First-principles data

Formula; Space group; Case; Method; Remark; Result
unmodified TiN (100) surface; -; ordered monolayer of the thiol C11H22S (R-SH → RS* + ½ H2, R = undec-10-enyl), surface density 3.2 molecules per nm², 2 in each cell; BEEF-vdW on rev-vdW-DF2 geometries; not checked against measurements; "SAM formation energy per molecule vs the unfunctionalized surface and gas-phase precursor (negative if exothermic) -1.60 eV; work function of the unfunctionalized surface 3.14 eV"
Si; -; substitutional tin complexed with substitutional gallium, ground-state configuration in each charge state; r²SCAN; -; "ΔV_rel (q = +1, EF = EV) 14.7 Å^3; relaxation volume for q = +1, EF at the CBM 11.9 Å^3; formation energy shift per percent of tensile biaxial (001) strain, q = +1, at EF = EV -113 meV/%; dE_f/dε for uniaxial stress ∥ [110] (ε > 0 in tension, q = +1, EF = E_VBM, min. over orientations) -107 meV/%; formation energy change per unit tensile strain under [110] uniaxial stress, highest value over orientations, q = +1, EF at the valence band maximum 1 meV/%"
antipolar orthorhombic (Pbca) HfO2 with Y on 12.5% of the cation sites and compensating vacancies on 3.12% of the O sites, with the dopants clustered on neighbouring sites; -; unstrained Hf28Y4O62 supercell; LDA; not checked against measurements; energy referenced to the polar Pca21 structure -11.3 meV per formula unit
InP(110) surface carrying 2.7 adsorbed iodine atoms per nm², with no adsorbates beforehand; -; removal of one surface atom as PI3(g), 1.47 nm² slab cell; RPBE//r2SCAN+rVV10; "not checked against measurements; a rebuilt layer, which a real surface needn't reach; an upper bound"; energy required for removal at the least strongly held site found, any ligands being taken from the surface 3.02 eV
pristine (0001) facet of α-phase Al2O3; -; "C atom (bonded to 3 H and C; C-C 1.54 Å) of intact adsorbed Ta(NtBu)(NEt2)3, coverage = 0.73/nm2"; PBEsol ΔSCF on r2SCAN+rVV10 geometries; "not checked against measurements; partly dissociated, with a bond stretched by over 18%"; core-level C 1s binding-energy shift (relative to C bonded to 3 H and C in gaseous Ta(NtBu)(NEt2)3, 1.53 Å from its heavy neighbour) 0.70 eV
a-In-Zn-O (cation ratio In:Zn = 2:1); -; "O atom (bonded to 2 In and 2 Zn; 3.50 Å from the defect) at an O vacancy holding two H (charge +2; as one H on metal and a hydroxyl; the missing O was bonded to 1 In and 2 Zn; nearest metals Zn at 1.7 Å, In at 2.1 Å, Zn at 2.5 Å, In at 3.4 Å and In at 3.5 Å)"; r²SCAN; "not checked against measurements; a learned potential made the glass; without the cell's charged background, about 0.2 eV higher per unit of positive charge; with the core hole its sign may differ"; "initial-state contribution to the O 1s binding energy shift from the average over O atoms in the defect-free film 0.32 eV; O 1s BE shift (initial state only, same atom, defective minus pristine) 0.17 eV"
amorphous In-Ga oxide (In:Ga = 1:5); -; "O atom (bonded to 1 In and 2 Ga; 2.48 Å from the defect) at interstitial H (charge -1; as H on metal; nearest metals Ga at 1.5 Å, Ga at 2.6 Å, Ga at 2.7 Å, In at 2.8 Å and Ga at 3.1 Å)"; r²SCAN; "not checked against measurements; a learned potential made the glass; usually not the lowest form at this charge; includes a lasting rearrangement of the glass; without the cell's charged background, about 0.2 eV higher per unit of positive charge; with the core hole its sign may differ"; "initial-state contribution to the O 1s binding energy shift from the average over O atoms in the defect-free film -0.18 eV; O 1s BE shift (initial state only, same atom, defective minus pristine) 0.06 eV"
reaction Ni(CH3N(CH3)CH2C(CH3)O)(dmap)* → Ni(dmap)* + CH3N(CH3)CH2C(CH3)O* on Al-terminated Ni2Al3(10-11); -; dmap: 1-dimethylamino-2-propoxide; rev-vdW-DF2; -; "dTS(Ni-N), breaking bond 3.15 Å; transition-state imaginary-mode wavenumber with immobile slab atoms, sign dropped 207 cm^-1; net atomic Bader charges summed over the adsorbate in the transition state -4.04 e; ZPE(TS) − ZPE(reactant state) -0.10 eV"
wurtzite AlN; P63mc; Tc on Al's site, charge +1, spin 1/2, about Cs symmetry, nucleus: Al with 4 N at 1.86 to 1.95 Å, 2.93 Å from the atom with the most spin; PBEsol on HSE06 geometries; -; "²⁷Al quadrupolar coupling constant 8.07 MHz; Voronoi atomic spin population ρ 0.013 electrons"
N adsorbed on clean Mo(211), coverage 16.5 nm⁻²; -; reaction 1/2 N2(g) → N(surface), 0.97 nm² slab cell; r2SCAN+rVV10; "this method missed its lab check; a rebuilt layer, which a real surface needn't reach; its electronic state is in doubt; r2SCAN+rVV10's magnetism here may be an artefact"; "mean energy of reaction for building up this coverage from zero -1.35 eV; ΔEr averaged over the coverage interval starting at 12.4 nm⁻² and ending at this coverage -0.62 eV"
a shorted capacitor of polar (Pca21) ZrO2 (001) between Mo-ended MoN(0001) electrodes; -; 8 cation planes thick, NiAs-type MoN strained to fit the film, abrupt single-domain model, polarization counted from cubic fluorite; RPBE on r2SCAN+rVV10 geometries; "the same calculation in HSE06 missed its lab check; the electrode is strained by up to 7.6%"; "electron Schottky barrier height with polarization pointing away from the interface 0.94 eV; electron barrier Φe at the interface with positive bound polarization charge 1.84 eV; hole SBH at the interface on the tail side of the polarization vector 3.00 eV; p-type SBH (polarization into the interface) 2.11 eV"
a-InGaZnO (In:Ga:Zn = 2:3:1); -; "Ga atom (with a share of the trapped electrons; neighbours O at 1.88, 1.90 and 1.91 Å; nearest metal Ga at 2.38 Å; 2.33 Å from the defect) at interstitial H (charge -1; as a hydroxyl; nearest metals Ga at 2.1 Å, Ga at 2.3 Å, In at 2.4 Å, Zn at 2.7 Å and Zn at 3.2 Å)"; r²SCAN; "such values missed their lab check; a learned potential made the glass; the structure isn't a minimum in HSE06; metals trap two of the electrons, and in HSE06 such forms are almost never as stable as charge +1"; "⁷¹Ga NMR quadrupolar coupling parameter C_Q -23.2 MHz; quadrupolar asymmetry 0.78"
SiH3N(CH3)2 on nickel-terminated δ-Ni2Si(100) (axes b < a < c) with a pre-existing CH2CHCH2 coverage of 2.9 per nm²; -; slab cell with a surface area of 1.05 nm²; rev-vdW-DF2; "the layer rearranges into a higher form than its reference, and a lower one may exist; it may split as it lands"; "Bader net charge Q_ads -0.05 e; change in surface work function after adsorption -0.19 eV; largest harmonic frequency of the adsorbed species 3011 cm^-1"
a layer of atomic N on the Si-terminated ZrSi2(021) surface; -; axes c < a < b, 9.8 N atoms/nm²; rev-vdW-DF2; "this method missed its lab check on pure metals; the layer reconstructs the surface, and other reconstructions may be lower"; layer adsorption energy per N atom, referenced to NH3(g) minus 3/2 H2(g), exothermic negative -0.13 eV
hexagonal La2O3; P-3m1; Cr on La's site, charge -2, spin 5/2, about C1 symmetry, nucleus: La with 7 O at 2.35 to 2.95 Å, 3.37 Å from the atom with the most spin, mean of 2 alike; DD-PBE0 on HSE06 geometries; "hardly checked against measurements for such a metal; this charge is never the stable one; the ground state is unsure; the isotropic part lacks core polarization"; "¹³⁹La Fermi contact hyperfine coupling 2.01 MHz; b(¹³⁹La) (A∥ = a_iso + 2b) 0.74 MHz"
polar o-ZrO2 with 6.25% of the cations replaced by Tm and 1.56% of the O sites left vacant as compensation; -; fully relaxed, single Zr30Tm2O63 SQS; r²SCAN; not checked against measurements; "a 5.293 Å; b-axis lattice constant 5.085 Å; cell length c 5.122 Å"